| compound | space group | system | theory | remark | theoretical band gap [eV] | measured |
|---|---|---|---|---|---|---|
| V2TiWO8 | Cm, No. 8 | - | r2SCAN meta-GGA | - | 0.0 | - |
| stannite HgCu2SiTe4 | - | uniaxial strain ∥ [100]: +2%, transverse dimensions constant | r2SCAN50 | - | 2.9 | - |
| MgLa3O | Pm-3m | at 2 GPa | HSE06 hybrid DFT | - | 0.0 | - |
| AlInPbF6 | P312, No. 149 | - | HSE06 hybrid DFT | - | 4.1 | - |
| Li | I4/mmm | - | AM05 | - | 0.0 | Li (phase not stated): band gap 0 eV (a metal, no gap) |
| CuCoO4 | Cmmm, No. 65 | - | HSE06 hybrid DFT | - | 0.0 | - |
| AgCo2GaTe4 | I-42m | - | r2SCAN meta-GGA | not the ground state; doubtful | 0.0 | - |
| SnV | P213, No. 198 | - | r2SCAN meta-GGA | - | 0.0 | - |
| Sn2Pb2SeTe3 | C2/m, No. 12 | - | B1WC | - | 0.7 | - |
| ordered TiSe1.5Te0.5 | P-6m2, No. 187 | [0001] axis strained uniaxially by -1.2% | HSE06+D3(BJ) | - | 0.0 | - |
| C10H11NTe | P-1 | - | rVV10 | - | 2.7 | - |
| BeAg2GeTe3S | P1 | - | HSE06 hybrid DFT | - | 1.4 | - |
| Pb2CuBa | Cmcm, No. 63 | lattice fixed to that of BaCuSn2 | r2SCAN meta-GGA | - | 0.0 | - |
| TiZrGe2O8 | I-4, No. 82 | -1.2% isotropic strain within the (001) plane | DFT (PBEsol) | - | 2.8 | - |
| GaAgSe2 | P-4m2, No. 115 | - | HSE06 hybrid DFT | - | 0.9 | GaAgSe2 (chalcopyrite, I-42d): band gap 1.85 eV |
| CaGeS2 | Fd-3m, No. 227 | - | HSE06 hybrid DFT | - | 2.8 | - |
| Au3Cu7 | C2/m | +2.4% uniaxial strain along [100] | HSE06 hybrid DFT | - | 0.0 | - |
| Hg3CdZnS2Te3 | Pm, No. 6 | biaxially strained by +1% in the (001) plane, cell otherwise fixed | HSE06 hybrid DFT | - | 0.0 | - |
| TaTlF6 | R-3, No. 148 | - | DD-r2SCANH | - | 8.5 | - |
| Al6BAs7 | R3m, No. 160 | +2.25% isotropic strain within the (0001) plane | DFT (PBEsol) | - | 0.2 | - |
| Ga2Y3SiGe | Cm, No. 8 | - | HSE06 hybrid DFT | - | 0.0 | - |
| Co6Ru5Mn | Cmmm, No. 65 | - | HSE06 hybrid DFT | - | 0.0 | - |
| AuCuRu4Sc6 | I4/mmm, No. 139 | shear strain of +1.5% between the [100] and [001] directions | DFT-LDA | - | 0.0 | - |
| NiPdF6 | R-3, No. 148 | spiral magnetic structure, 90° turn angle | HSE06 hybrid DFT | - | 2.9 | - |
| Ru4AgNi2 | Imm2, No. 44 | - | DFT (PBEsol) | - | 0.0 | - |
| Ru2La3Ge3 | C2/m, No. 12 | - | r2SCAN+SOC | - | 0.0 | - |
| BiIn5Au6 | R32, No. 155 | [1-100] axis strained uniaxially by +4.5% | HSE12 | - | 0.0 | - |
| BiBa2Li2Sb | Imma, No. 74 | -2% isotropic strain within the (001) plane | GW (G0W0@r2SCAN) | - | 0.7 | - |
| AlAgBaF6 | P312, No. 149 | under an applied pressure of 1.5 GPa | HSEsol | - | 4.9 | - |
| GaCu5 | Cmmm, No. 65 | - | PBEsol+SOC | - | 0.0 | - |
| ZnCu2GeSe4 | Aem2, No. 39 | - | HSE06 hybrid DFT | - | 0.8 | ZnCu2GeSe4 (phase not stated): band gap 1.57 eV (300 K, direct, average or recommended value) |
| SrCd2Pt | Cmcm | - | HSE06 hybrid DFT | - | 0.0 | - |